Simulation summary

| Formula | Space group | System | Theory | Remark | Result |
|---|---|---|---|---|---|
| CdCsClI$_2$ | Pmmm | biaxial ε$_∥$ = +1%, (010) plane | DFT (LDA) | - | directionally averaged hole effective mass (harmonic mean) 0.621 mₑ |
| Co$_3$Ru$_3$TiTa | P4mm | under biaxial strain of -3% in the (001) plane, other dimensions fixed | SCAN | - | DOS within ~0.2 eV of E$_F$ 1.009 states/eV per atom |
| yttrium metaborate | Ibam | biaxial ε$_∥$ = +1.2%, (100) plane | DFT (r2SCAN) | - | unit cell dimension a 6.013 Å; unit cell dimension b 8.427 Å; c-axis lattice parameter 7.852 Å; crystallographic density D$_x$ 3.628 g/cm^3; mean distance to the closest neighbouring atom 1.479 Å; shortest B–X distance (X in the first shell) 1.337 Å |
| SnGeSe$_4$ | C2/m | ordered P$\bar{3}$m1 structure | DFT (LDA) | doubtful | DOS within ~0.4 eV of E$_F$ 0.266 states/eV per atom |
| hafnium oxysulfide | P2$_1$3 | - | DFT (PBE) | - | electron effective mass m* 0.93 mₑ |
| GeSi$_9$ | Cm | - | DFT (PBEsol) | - | shortest Si–X distance (X in the first shell) 2.351 Å; first-shell Si bond distance (max.) 2.405 Å |
| SnNi$_2$Pt | Fm$\bar{3}$m | - | DFT (PBEsol) | - | average volume per atom 13.7 Å³ per atom |
| AlCuNCl | R3m | - | DFT (PBEsol) | - | DOS within ~0.2 eV of E$_F$ 0.462 states/eV per atom; mean Fermi speed 2.477 10⁵ m/s |
| Ni$_2$Pd$_2$Co$_3$ | R3m | biaxial ε$_∥$ = -0.8%, (0001) plane | PET-OMat-S (machine-learned potential) | - | average volume per atom 12.2 Å³ per atom |
| Hf$_2$CaPbO$_6$ | I$\bar{4}$2m | - | DFT (PBE) | - | average volume per atom 13.6 Å³ per atom |
| Ni$_3$CoSi$_8$ | Pmmm | biaxial ε$_∥$ = -2%, (001) plane | DFT (PBE) | - | first-shell Co bond distance (max.) 2.313 Å; ε$_⊥$ (normal to the (001) plane) 1.644 % |
| HZO | I4$_1$/a | biaxial ε$_∥$ = +4.5%, (001) plane | HSE06@PBE | - | calculated direct band gap 5.452 eV |